Simulation summary

| crystal | symmetry | system | functional | remark | result |
|---|---|---|---|---|---|
| monoclinic HfO2 | P21/c | Ba on Hf's site next to W on Hf's site, charge -1, spin 1/2, about C1 symmetry, nucleus: O with 1 W at 2.11 Å and 3 Hf at 2.20 to 2.30 Å, 2.11 Å from the atom with the most spin | DD-PBE0 on HSE06 geometries | - | isotropic ¹⁷O hyperfine coupling a -3.69 MHz; axial ¹⁷O hyperfine coupling b (A∥ = a + 2b) -5.86 MHz; net spin on the atom (in its Voronoi cell) 0.046 electrons |
| alpha-Al2O3 | R-3c | Cl on O's site next to F on O's site, charge +1, spin 1/2, about C1 symmetry, nucleus: O with 4 Al at 1.77 to 2.20 Å, 2.2 Å from the atom with the most spin | PBEsol on HSE06 geometries | this charge is never the stable one | isotropic ¹⁷O hyperfine coupling a -130 MHz; axial ¹⁷O hyperfine coupling b (A∥ = a + 2b) -12.1 MHz; quadrupole coupling eQVzz/h of ¹⁷O -2.15 MHz; net spin on the atom (in its Voronoi cell) 0.096 electrons |